At the SOGGA11-X level, LaO2 in Immm shows a theoretical band-gap energy of 6.67 eV.